Simulation summary

CsCuSeBr6 in C2, No. 5; r²SCAN + SOC; spin-orbit-induced spin splitting in the valence band: 22 meV; conduction-band spin splitting: 120 meV
Tl2PbCl2F2 in I4/mmm, No. 139; r²SCAN+rVV10; E_above_hull: 85 meV per atom; atomization energy per atom: 3.46 eV atom⁻¹; calculated density: 6.68 g/cm^3; energy of formation including the spin-orbit interaction: -1.616 eV atom⁻¹
Cs3La2CeSe6 in C2/m; r²SCAN+rVV10 shifted to the HSE06 gap; refractive index in the long-wavelength limit: 2.05; ion-clamped dielectric constant: 4.19; refractive index at 589 nm: 2.11; long-wavelength birefringence: 0.067; refractive-index anisotropy at 589 nm: 0.078; Abbe number: 24
6H hexagonal perovskite RbMgCl3; r²SCAN+rVV10; average electron effective mass: 0.45 m_0
TaW2Se4S2 in R3m, No. 160; r²SCAN+rVV10; n(Ta 5d) per atom summed over filled states: 3.8; n(W 5d) per atom summed over filled states: 5.0; EF-referenced center of mass of the occupied W 5d partial DOS: -2.97 eV; n(Se 4p) per atom summed over filled states: 4.2; EF-referenced center of mass of the occupied Se 4p partial DOS: -3.51 eV; n(S 3p) per atom summed over filled states: 4.4
MgNiAl3 in Pnma, No. 62; DFT-r2SCAN; average QTAIM charge of Mg: 1.53 e; average QTAIM charge of Ni: -3.99 e; average QTAIM charge of Al: 0.82 e
Sr6Ca5 in Immm; DFT-r2SCAN; distance between the nearest strontium and calcium atoms: 3.84 angstrom; nearest-neighbour spacing d(Ca–Ca): 3.88 angstrom
LiTlHg2I6 in R-3; r²SCAN+rVV10; mean atoms-in-molecules (AIM) basin volume for Li: 4.1 Å^3; mean atoms-in-molecules (AIM) basin volume for Tl: 32.6 Å^3; mean atoms-in-molecules (AIM) basin volume for Hg: 30.7 Å^3; mean atoms-in-molecules (AIM) basin volume for I: 49.7 Å^3